Calculated properties

DFT (r2SCAN) run on cubic GaPtCoSc in F-43m, no. 216 finished: interband contribution to ε2 at 3 eV = 12, interband contribution to ε2 at 5 eV = 11
DFT (r2SCAN) run on hexagonal Mn3ZrB2 in P6/mmm, no. 191 finished: interband contribution to ε2 at 3 eV = 15, interband contribution to ε2 at 5 eV = 11
DFT (r2SCAN) run on hexagonal Co6YbGe6 in P6/mmm, no. 191 finished: interband contribution to ε2 at 0.5 eV = 62, interband contribution to ε2 at 0.75 eV = 42, interband contribution to ε2 at 1 eV = 36, interband contribution to ε2 at 1.25 eV = 27, interband contribution to ε2 at 1.5 eV = 25, interband contribution to ε2 at 2 eV = 16
DFT (r2SCAN) run on Ni2Sb3Te in Pm finished: interband contribution to ε2 at 0.5 eV = 40, interband contribution to ε2 at 0.75 eV = 25, interband contribution to ε2 at 1 eV = 23, interband contribution to ε2 at 1.25 eV = 27, interband contribution to ε2 at 1.5 eV = 31, interband contribution to ε2 at 2 eV = 30